Q: What does a mean-field microkinetic model on rev-vdW-DF2 (worse than guessing on published processes) give for three-step thermal ALD of Ir on Ir(111) (CpIr(ethylene)2 → O2 → H2) (doses: 10 Pa for 2 s then 100 Pa for 10 s then 100 Pa for 10 s, with 5 s purges) (remark: this model missed its lab check; the model has no sink for the precursor's carbon, so any that stays limits growth; self-limited growth)?
A: The net Ir growth per cycle (200 °C) is 0.36 atoms/nm².